## Ag2RuBr6 [R-3]
r2SCAN+rVV10 results
energy of formation: -0.40 eV per atom